First-principles data

| compound | space group | system | functional | remark | result |
|---|---|---|---|---|---|
| cesium aluminum bromide(001) slab | Pnma | 5.1 Å film | DFT-PBE | - | mean nearest-neighbour distance 2.581 Å; geometric slab thickness excluding atomic radii 3.535 Å; minimum distance between any two atoms 2.322 Å |
| hexagonal vanadium diboride(11-20) slab | - | 7.5 Å film | DFT-PBE | - | mean nearest-neighbour distance 1.896 Å; geometric slab thickness excluding atomic radii 6.030 Å; minimum distance between any two atoms 1.683 Å |
| C14 Ni3SiW2(10-10) slab | - | 12.3 Å film | DFT-PBE | - | mean nearest-neighbour distance 2.433 Å; geometric slab thickness excluding atomic radii 11.06 Å; minimum distance between any two atoms 2.292 Å |
| Ba2LaO6Ta(010) slab | C2/m | 12.1 Å film | DFT-PBEsol | - | mean nearest-neighbour distance 2.151 Å; geometric slab thickness excluding atomic radii 11.29 Å; minimum distance between any two atoms 1.863 Å |
| hafnium zirconate(010) slab | P21/c | 9.8 Å film | DFT-PBE | - | mean nearest-neighbour distance 2.011 Å; geometric slab thickness excluding atomic radii 9.319 Å; minimum distance between any two atoms 1.977 Å |
| bismuth(III) bromide | C2/m | isolated sheet, 1 layer | r²SCAN+D3(BJ) | - | mean nearest-neighbour distance 2.879 Å; separation of the outermost nuclei along the surface normal 3.333 Å; cell parameter a 7.175 Å |
| HfTiSi4 | F222 | (110) surface, 6.4 Å film | DFT-PBE | - | mean nearest-neighbour distance 2.479 Å; geometric slab thickness excluding atomic radii 5.738 Å; minimum distance between any two atoms 2.385 Å |
| AsGa3PSb(010) slab | Imm2 | 8.1 Å film | DFT-PBEsol | - | mean nearest-neighbour distance 2.429 Å; geometric slab thickness excluding atomic radii 6.765 Å; minimum distance between any two atoms 2.324 Å |
| Al2O7Si2 | - | (001) slab, about 9 Å thick (on the ordered crystal's own axes), with In for the outermost Al | DFT-PBEsol | - | mean nearest-neighbour distance 1.670 Å; separation of the outermost nuclei along the surface normal 7.558 Å; nearest-neighbour distance from a substitution site to the rest of the slab 1.937 Å |
| LaYO3 | P-3m1 | (11-20) surface, 7.6 Å film | DFT-PBEsol | - | mean nearest-neighbour distance 2.214 Å; geometric slab thickness excluding atomic radii 6.036 Å; minimum distance between any two atoms 2.102 Å |
| Au3CuSn4(100) slab | C2/m | 5.5 Å film | DFT-PBE | - | mean nearest-neighbour distance 2.703 Å; geometric slab thickness excluding atomic radii 5.207 Å; minimum distance between any two atoms 2.606 Å |
| AlAuS3(010) slab | Cc | 22.5 Å film | DFT-PBEsol | - | mean nearest-neighbour distance 2.304 Å; geometric slab thickness excluding atomic radii 20.44 Å; minimum distance between any two atoms 2.161 Å |
| CNNb2(100) slab | Imm2 | 8.9 Å film | DFT (r2SCAN) | - | mean nearest-neighbour distance 2.144 Å; geometric slab thickness excluding atomic radii 7.291 Å; minimum distance between any two atoms 2.008 Å |
| disilicon carbide(100) slab | Imm2 | 6.5 Å film | DFT-PBE | - | mean nearest-neighbour distance 1.922 Å; geometric slab thickness excluding atomic radii 5.902 Å; minimum distance between any two atoms 1.810 Å |
| B3 magnesium selenide(110) slab | - | 8.4 Å film | DFT-PBEsol | - | mean nearest-neighbour distance 2.517 Å; geometric slab thickness excluding atomic radii 6.632 Å; minimum distance between any two atoms 2.501 Å |
| As3Ge4P3Si2 | - | isolated sheet | DFT-PBE | - | mean nearest-neighbour distance 2.373 Å; separation of the outermost nuclei along the surface normal 4.972 Å; cell parameter a 3.688 Å; unit cell dimension b 21.51 Å; average distance between Ge and its 4 nearest neighbours 2.441 Å; average distance between Si and its 4 nearest neighbours 2.358 Å |
| AgAuSn(100) slab | I4mm | 7.3 Å film | DFT-PBEsol | - | mean nearest-neighbour distance 2.786 Å; geometric slab thickness excluding atomic radii 5.525 Å; minimum distance between any two atoms 2.746 Å |
| PdNi5 | - | (100) film, about 8 Å thick ({110} on the underlying cubic axes), with Co for the outermost Ni | DFT-PBEsol | - | mean nearest-neighbour distance 2.383 Å; separation of the outermost nuclei along the surface normal 6.025 Å; nearest-neighbour distance from a substitution site to the rest of the slab 2.325 Å |
| GeMo(001) slab | P213 | 10.0 Å film | DFT-PBE | - | mean nearest-neighbour distance 2.535 Å; geometric slab thickness excluding atomic radii 8.716 Å; minimum distance between any two atoms 2.502 Å |
| As2In3N(11-20) slab | P3m1 | 6.0 Å film | DFT-PBEsol | - | mean nearest-neighbour distance 2.375 Å; geometric slab thickness excluding atomic radii 4.896 Å; minimum distance between any two atoms 2.081 Å |
| NiRuSi2(100) slab | P21 | 4.6 Å film | DFT-PBEsol | - | mean nearest-neighbour distance 2.312 Å; geometric slab thickness excluding atomic radii 3.333 Å; minimum distance between any two atoms 2.306 Å |
| HfZrSi2 | Pmc21 | (010) surface, 15.9 Å film | DFT-PBE | - | mean nearest-neighbour distance 2.582 Å; geometric slab thickness excluding atomic radii 14.79 Å; minimum distance between any two atoms 2.424 Å |
| Co2Pd | - | (110) slab, about 7 Å thick ({100} on the underlying cubic axes), with Ir for the outermost Pd | DFT-PBEsol | - | mean nearest-neighbour distance 2.418 Å; separation of the outermost nuclei along the surface normal 5.527 Å; nearest-neighbour distance from a substitution site to the rest of the slab 2.575 Å |
| TiPtSi2 | Pmn21 | (100) surface, 8.1 Å film | DFT-PBEsol | - | mean nearest-neighbour distance 2.494 Å; geometric slab thickness excluding atomic radii 6.244 Å; minimum distance between any two atoms 2.449 Å |
| S4SbV | P2/m | isolated sheet, 1 layer | PBE+D3(BJ) | doubtful | mean nearest-neighbour distance 2.402 Å; separation of the outermost nuclei along the surface normal 2.876 Å; cell parameter a 3.449 Å; unit cell dimension b 6.280 Å |
| TiNbRuAl2 | I4mm | (110) surface, 8.7 Å film | DFT (r2SCAN) | - | mean nearest-neighbour distance 2.592 Å; geometric slab thickness excluding atomic radii 6.811 Å; minimum distance between any two atoms 2.464 Å |
| VWN2 | P-6m2 | (11-20) surface, 4.2 Å film | DFT-PBE | - | mean nearest-neighbour distance 2.016 Å; geometric slab thickness excluding atomic radii 2.645 Å; minimum distance between any two atoms 1.974 Å |
| CdI2-type iron diiodide | - | isolated sheet, 2 layers | rev-vdW-DF2 | - | mean nearest-neighbour distance 2.803 Å; separation of the outermost nuclei along the surface normal 9.977 Å; average interlayer spacing 6.732 Å |
| CoPt2Rh(010) slab | C2/m | 8.1 Å film | DFT-PBEsol | - | mean nearest-neighbour distance 2.550 Å; geometric slab thickness excluding atomic radii 6.646 Å; minimum distance between any two atoms 2.424 Å |
| AlGaInP3(11-20) slab | P3m1 | 4.0 Å film | DFT-PBE | - | mean nearest-neighbour distance 2.348 Å; geometric slab thickness excluding atomic radii 2.712 Å; minimum distance between any two atoms 2.306 Å |
| gamma-elemental iron(001) slab | - | 14.0 Å film | DFT-PBE | not the ground state | mean nearest-neighbour distance 2.463 Å; minimum distance between any two atoms 2.463 Å |
| Mo2W | - | (110) slab, about 9 Å thick, with Re for the outermost Mo | DFT-PBEsol | - | mean nearest-neighbour distance 2.616 Å; separation of the outermost nuclei along the surface normal 6.581 Å; nearest-neighbour distance from a substitution site to the rest of the slab 2.600 Å |